Calculated properties

With PBEsol with Hubbard-I f levels, we obtain for PrNdTe2 (R-3m) a computed energy gap within Hubbard-I (either gapless or with a 4f level as a gap edge) of 0.00 eV.

With Boltzmann transport with scattering in proportion to the density of states (r2SCAN's bands fitted to HSE06's, with spin-orbit coupling), we obtain for dimorphite (As4S3) (Pnma) (temperature: 600, bands: hse06, doping: 21) an n-type Seebeck coefficient S (n = 10²¹ cm⁻³, T = 600 K, τ⁻¹ ∝ DOS) of -44 μV K⁻¹ and a thermopower at 600 K for hole doping of 10²¹ cm⁻³ in the DOS scattering model of 76 μV K⁻¹.